1. cubic Laves phase LaAl2 (Fd-3m): r²SCAN (remark: without LO-TO splitting) top optical phonon 315 cm⁻¹
2. rhombohedral MgZnO2 (R-3m), +2% uniaxial strain along [0001]: PBEsol lattice constant a 2.989 Å, lattice constant c 29.93 Å, density 5.236 g/cm³, mean distance to the nearest neighbour 2.121 Å, shortest distance from Mg to its first shell of neighbours 2.105 Å, longest distance from Mg to its first shell of neighbours 2.121 Å